DFT results

DFT (PBEsol) predicts that CaSnS2 in P4/mmm (+3% biaxial strain in the (001) plane) has an E(ε) − E(0) of 17.96 meV atom⁻¹ and an average in-plane stress (tensile positive) of 3.919 GPa.
PET-OMat-S (machine-learned potential) gives TaRh in Pnma a modulus of rigidity (Hill average) of 80.13 GPa, a VRH Young's modulus of 214.6 GPa, an isotropic Poisson ratio (VRH) of 0.339, a longitudinal sound velocity v$_l$ (polycrystalline) of 4.748 km/s, a transverse wave speed c$_T$ in a polycrystalline solid of 2.343 km/s and a θ$_D$ from the mean sound velocity of 309.8 K.
vdW-DF-C09 predicts that Ba$_2$LaNbO$_6$ in C2/m (-1% uniaxial deformation along [010]) has an E(ε) − E(0) of 0.741 meV atom⁻¹ and a σ (uniaxial, tension positive) of -1.491 GPa.
DFT (PBEsol) gives Ga$_4$AlSb$_4$As in Imm2 a calculated minimum direct band gap of 0.184 eV.
r2SCAN meta-GGA gives LaBiSc2O6 in #44 (remark: doubtful) a conduction-band effective mass of 0.79 m0.
rev-vdW-DF2 predicts that K$_2$PbZrTe$_4$ in P2/m has a calculated bandgap energy of 0.27 eV.
PBEsol+SOC predicts that MnFe2Ga3 in Cmmm has a net magnetization of 0.00 μB per atom.
DFT (PBEsol) gives InGa$_2$Al$_3$Sb$_6$ in P3m1 (at a pressure of 4 GPa) an atomic volume of 27.9 Å³/atom.
AK13 gives cubic CaSiO$_3$ perovskite in Pm$\bar{3}$m (-1% uniaxial deformation along [001]) a calculated minimum direct band gap of 6.072 eV.
HISS predicts that Al$_4$NPAs$_2$ in Amm2 has a conduction-band effective mass of 0.20 m0.
MACE-MPA-0 (machine-learned potential) gives Ba$_2$Ca$_2$SiGeSe$_8$ in Pm (remark: without LO-TO splitting) a highest-frequency Γ mode without LO–TO splitting of 431 cm-1.
DFT-LDA gives InAlP$_2$ in I$\bar{4}$2d (+3% equibiaxial strain in (001)) an E(ε) − E(0) of 13.21 meV atom⁻¹ and an average in-plane stress (tensile positive) of 3.080 GPa.
r2SCAN meta-GGA predicts that Be$_3$CdS$_2$Se$_2$ in R3m has a hole effective mass (harmonic mean over directions) of 0.527 m0.
SevenNet-0 (machine-learned potential) predicts that V$_3$Cr$_4$W$_5$ in Imm2 has a modulus of rigidity (Hill average) of 42.24 GPa, a VRH Young's modulus of 120.9 GPa, a highest zone-center phonon frequency of the computed cell of 235.7 cm-1, an energy of mixing ΔE$_{mix}$ (reference states: VW$_3$ and VCr$_3$, both in space group Fm$\bar{3}$m) of -56.16 meV atom⁻¹, an isotropic Poisson ratio (VRH) of 0.431 and a longitudinal sound velocity v$_l$ (polycrystalline) of 5.242 km/s.
BEEF-vdW gives Al$_4$HfZrN$_4$ in P2/m a formation enthalpy of -0.92 eV/atom.
r2SCAN meta-GGA gives Ru$_2$RhNiAl$_4$ in Pmm2 a room-temperature resistivity of 5.2 μΩ-cm.